DFT results

Si (silicon), point defect Zn<sub>Si</sub>, total spin moment of 1 μB in the -1 charge state and 0 μB in the -2 charge state
functional: HSE06
remark: the carrier changes its orbital on the way; this level is far from its measurements; from an extrapolated curve; such barriers missed their lab check, and real ones can be far lower
classical capture barrier from the configuration-coordinate curves (hole capture at charge -2): 0.65 eV

reaction Ir(acac)2* + H* → Ir(acac)* + Hacac* on Al/Ir-terminated IrAl(110), Hacac: acetylacetone (enol), acac: acetylacetonate
functional: optB88-vdW//rev-vdW-DF2
remark: this method puts whole depositions too far uphill
reaction energy (each species adsorbed separately): 0.25 eV